Calculated properties

BaCaZr2O6 in P4/mmm by SevenNet-l3i5 (machine-learned potential) -> formation energy per atom -3.14 eV atom⁻¹